| compound | space group | theory | result |
|---|---|---|---|
| AuTaS2 | P6_3/mmc | r2SCAN | absolute value of the nuclear quadrupole coupling constant of sulfur 10.0 MHz; highest S NQR frequency 5.00 MHz |
| K3CaCr2Cl9 | P-3m1 | r2SCAN+U+rVV10 | absolute value of the nuclear quadrupole coupling constant of chromium 0.248 MHz; highest Cr NQR frequency 0.124 MHz |
| CsPuVCl6 | P312 | r2SCAN+U | absolute value of the nuclear quadrupole coupling constant of vanadium 0.229 MHz; highest V NQR frequency 0.047 MHz; V_zz at the Cl nucleus -5.36 ×10²¹ V/m²; chlorine electric field gradient (EFG) asymmetry parameter 0.62; absolute value of the nuclear quadrupole coupling constant of chlorine 10.6 MHz; highest Cl NQR frequency 5.62 MHz |
| Hf2CuAs | P21/m | r2SCAN | absolute value of the nuclear quadrupole coupling constant of arsenic 22.0 MHz; highest As NQR frequency 11.1 MHz |
| Ti2PdCuGa2 | P-6m2 | r2SCAN | absolute value of the nuclear quadrupole coupling constant of palladium 121 MHz; highest Pd NQR frequency 36.3 MHz; V_zz at the Cu nucleus 2.36 ×10²¹ V/m²; copper electric field gradient (EFG) asymmetry parameter 0.00; absolute value of the nuclear quadrupole coupling constant of copper 12.5 MHz; highest Cu NQR frequency 6.27 MHz |
| CuCrHfS4 | P2/m | r2SCAN | absolute value of the nuclear quadrupole coupling constant of hafnium 298 MHz; highest Hf NQR frequency 63.8 MHz |
| CuAlTeS | Cc | r2SCAN | absolute value of the nuclear quadrupole coupling constant of sulfur 7.27 MHz; highest S NQR frequency 3.96 MHz |
| VO2(IO3) | Cc | r2SCAN+rVV10 | absolute value of the nuclear quadrupole coupling constant of iodine 979 MHz; highest I NQR frequency 286 MHz |
| AuNbS2 | P6_3/mmc | r2SCAN | absolute value of the nuclear quadrupole coupling constant of sulfur 9.03 MHz; highest S NQR frequency 4.52 MHz |
| BaSr2O3 | Immm | r2SCAN | absolute value of the nuclear quadrupole coupling constant of strontium 17.5 MHz; highest Sr NQR frequency 2.71 MHz |
| GeMoTe6 | C2/m | r2SCAN+rVV10 | absolute value of the nuclear quadrupole coupling constant of molybdenum 1.17 MHz; highest Mo NQR frequency 0.352 MHz |
| BiOAt | P4/nmm | r2SCAN+rVV10 | absolute value of the nuclear quadrupole coupling constant of oxygen 0.920 MHz; highest O NQR frequency 0.276 MHz; V_zz at the At nucleus 3.38 ×10²¹ V/m²; astatine electric field gradient (EFG) asymmetry parameter 0.00 |
| YAg2In | P6_3/mmc | r2SCAN | absolute value of the nuclear quadrupole coupling constant of indium 277 MHz; highest In NQR frequency 46.1 MHz |
| Sc2S2BrCl | Pmm2 | r2SCAN+rVV10 | absolute value of the nuclear quadrupole coupling constant of chlorine 9.69 MHz; highest Cl NQR frequency 5.12 MHz |
| Ca5Mg4In4 | I4/m | r2SCAN | absolute value of the nuclear quadrupole coupling constant of indium 90.1 MHz; highest In NQR frequency 14.2 MHz |
| BaGeP | P2_1/m | r2SCAN+rVV10 | absolute value of the nuclear quadrupole coupling constant of germanium 64.2 MHz; highest Ge NQR frequency 10.7 MHz; V_zz at the P nucleus 5.32 ×10²¹ V/m²; phosphorus electric field gradient (EFG) asymmetry parameter 0.85 |